Simulation summary

hydroxylated monoclinic HfO2(-111), with 2.3 terminal OH and 2.3 bridging OH per nm², surface Hf atom (bonded to 6 O, and to O and C of the adsorbate; 1.6 Å below the adsorbate-free surface's top heavy atom) beside intact adsorbed CO2, coverage 0.76 per nm² | r²SCAN ΔSCF on r²SCAN+rVV10 geometries (remark: its lab check passed, but had no case like this; at best metastable, as a reacted form is lower; less sure for a transition metal in a compound) | Hf 4f7/2 chemical shift referenced to the substrate's own Hf 4f7/2 line: 0.34 eV | Hf 4f7/2 BE shift from the substrate line (initial-state part only): 0.19 eV | final-state relaxation term in BE(Hf 4f7/2) − BE(substrate Hf 4f7/2): 0.15 eV